Computed values

α-quartz SiO2 (#154), (Mg_Si + Li_i) complex, charge 0, spin 1/2, about C1 symmetry, nucleus: O with 2 Si at 1.59 to 1.63 Å, 2.53 Å from the atom with the most spin by r2SCAN on HSE06 geometries (remark: in a test radical the isotropic part was over 25% off the all-electron value) => isotropic ¹⁷O hyperfine coupling a -3.78 MHz, axial ¹⁷O hyperfine coupling b (A∥ = a + 2b) -9.58 MHz
rutile GeO2, Mn_Ge defect, charge -1, spin 2, about D2h symmetry, nucleus: O with 3 Ge at 1.86 to 1.93 Å, 3.45 Å from the atom with the most spin, mean of 4 alike by DFT-HSE06 => isotropic ¹⁷O hyperfine coupling a -0.56 MHz, axial ¹⁷O hyperfine coupling b (A∥ = a + 2b) -0.26 MHz, quadrupole coupling eQVzz/h of ¹⁷O 7.94 MHz, field-gradient asymmetry η 0.06, net spin on the atom (in its Voronoi cell) 0.002 electrons, net p spin on the atom (in its PAW sphere) 0.001 electrons